Simulation summary

[HSE] Mo₂Se₄Te₂Zr (Cm, monoclinic): calculated band gap = 0.00 eV
[SCAN+rVV10] AgIn₃Sb₂Te₂ (P-4m2, tetragonal): calculated band gap = 0.00 eV
[LDA] NbMo7 (P4/mmm), at 20 GPa: calculated band gap = 0.00 eV
[TM] AsBa₃Br₂Cl (P4/mmm, tetragonal), at the lattice parameters of Sr₃AsClBr₂: calculated band gap = 0.39 eV